β-Si3N4 (space group P63/m), Al on Si's site next to interstitial H, charge 0, C1 symmetry, atom: the defect's H, with 1 N as neighbours / r²SCAN / Einstein frequency along the stiffest axis (all other atoms fixed) 2612 cm-1 / Einstein wavenumber along the intermediate principal axis (all other atoms fixed) 1349 cm-1 / lowest principal Einstein frequency of the atom with the rest of the lattice held fixed 1203 cm-1